compound & theory & elastic constant (C11) [GPa] & elastic constant (C12) [GPa] & elastic constant (C13) [GPa] & elastic constant (C22) [GPa] & elastic constant (C23) [GPa] & elastic constant (C33) [GPa] \\
\hline
CrB-type NiB & r²SCAN & 352 & 212 & 217 & 522 & 176 & 438 \\